compound  system  method  remark  net atomic charge on the attacked W (Bader) [e]  atoms-in-molecules (AIM) net charge of the leaving oxygen [e]  atoms-in-molecules (AIM) net charge of the molecule's bromine [e]  Bader charge on the transferred H atom [e]
amorphous WO$_{3}$ network  reaction W-O + HBr → W-Br + H-O of one molecule with one W-O bond, at one 1.7 Å bond picked for a low transition state, with the attacked W bonded to 4 O, and the leaving O to 1 W, in the product  r2SCAN+rVV10  a learned potential made the glass; other bonds change too; its cells are open ones, with large voids; the molecule splits at another bond first; the attacked bond doesn't fully break  2.96  -1.11  -0.47  0.68